Simulation summary

compound; case; functional; Sb-N distance (breaking bond) [Å]; Sb-N Mayer bond order (breaking bond); Al-C distance (breaking bond) [Å]; Al-C Mayer bond order (breaking bond); Sb-C distance (forming bond) [Å]; Sb-C Mayer bond order (forming bond)
transition state of the gas-phase ligand exchange Sb(N(CH3)2)3 + Al(CH3)3 → Sb(N(CH3)2)2(CH3) + Al(N(CH3)2)(CH3)2; singlet-state reaction; ωB97X-D3(BJ); 2.33; 0.44; 2.08; 0.74; 2.69; 0.35